Computed values

## Sn$_3$Ge$_2$Si$_7$ [P3m1, No. 156], Pb$_\text{Sn}$ center (site 3 of 3), 1 in every 9 substituted
WC results
theoretical highest occupied to lowest unoccupied eigenvalue gap: 0.020 eV

## CaCu$_2$Sb$_2$O$_4$Se$_2$ [C2/m, No. 12]
optB88-vdW results
average DOS within approximately ±0.4 eV of the Fermi level: 0.370 states/eV per atom

## AlB2 [P6/mmm], (11-20) surface, 9.0 Å film
WC results
work function: 4.8 eV

## dicalcium nitride [R$\bar{3}$m, No. 166], Va$_\text{N}^{0}$ center, 36-atom host supercell
DFT (LDA) results
average DOS within approximately ±0.4 eV of the Fermi level: 0.365 states/eV per atom

## YZrZn$_2$, (110) slab, ca. 7 Å thick, in the ordered crystal's own setting
DFT-HSE06 results
work function: 3.7 eV

## FeNi4Al [C2/m], (100) surface, 7.6 Å film
DFT-HSE06 results
remark: doubtful
work function: 3.9 eV

## luzonite Cu$_3$AsS$_4$, Pb$_\text{Cu}$ center (site 1 of 2), 1 in every 15 substituted
DFT-PBEsol results
average DOS within approximately ±0.4 eV of the Fermi level: 0.275 states/eV per atom

## TiNi3Zn2 [P-3m1]
DFT-PBEsol results
average DOS within approximately ±0.4 eV of the Fermi level: 0.689 states/eV per atom

## Sn2Si5C6Ge [R3m], B substituting for C (site 6 of 6), 16.7% B
DFT (LDA) results
average DOS within approximately ±0.4 eV of the Fermi level: 0.131 states/eV per atom

## Ag$_2$Cu$_5$Al$_5$ [P3m1, No. 156], Va$_\text{Ag}^{0}$ center (next to 9 Ag and 3 Al), 48-atom host supercell
r2SCAN+rVV10+SOC results
average DOS within approximately ±0.4 eV of the Fermi level: 0.307 states/eV per atom

## L12 Pd3Sn [Pm-3m], Sb substituting for Pd, 1 in 24
DFT-HSE06 results
theoretical highest occupied to lowest unoccupied eigenvalue gap: 0.000 eV

## Zr$_6$C$_2$N(1 0 1) surface [P4$_2$/mnm, No. 136], 9.5 Å thick film
HISS results
work function: 3.2 eV